Calculated properties

## pyrite-type PtSb2 in Pa-3
BEEF-vdW results
elastic constant C33: 186 GPa
elastic constant C44: 37.7 GPa
elastic constant C66: 37.7 GPa
observed: C44 = 59 GPa (pyrite, single crystal, 298 K, ultrasonic pulse-echo)

## rutile (TiO2)
revPBE results
elastic constant C33: 458 GPa
elastic constant C44: 112 GPa
elastic constant C66: 201 GPa
observed: C33 = 483.95 GPa (rutile, single crystal, 298 K), C44 = 124 GPa (rutile, 298 K), C66 = 194 GPa (rutile, single crystal, 293 K)

## rock-salt CaSe in Fm-3m
r²SCAN+rVV10 results
elastic constant C33: 123 GPa
elastic constant C44: 29.8 GPa
elastic constant C66: 29.8 GPa

## spinel Sn3N4 in Fd-3m
GGA-PBE results
elastic constant C33: 242 GPa
elastic constant C44: 124 GPa
elastic constant C66: 124 GPa

## kosmochlor (NaCrSi2O6)
B3LYP results
elastic constant C33: 300 GPa
elastic constant C44: 76.2 GPa
elastic constant C66: 98.0 GPa

## CaZn2 in No. 74
GGA-PBE results
elastic constant C33: 67.2 GPa
elastic constant C44: 21.9 GPa
elastic constant C66: 15.9 GPa

## bromellite (BeO)
GGA-PBEsol results
elastic constant C33: 475 GPa
elastic constant C44: 138 GPa
elastic constant C66: 156 GPa
observed: C33 = 494 GPa (bromellite), C44 = 147.7 GPa (wurtzite, 298 K, ultrasonic), C66 = 152 GPa (single crystal)

## cubic perovskite KNiF3
BEEF-vdW results
elastic constant C33: 124 GPa
elastic constant C44: 34.9 GPa
elastic constant C66: 34.9 GPa